Calculated properties

[r2SCAN] Co5GeSi4 in P4/m: N(E) within ~0.2 eV of EF = 0.615 states/eV per atom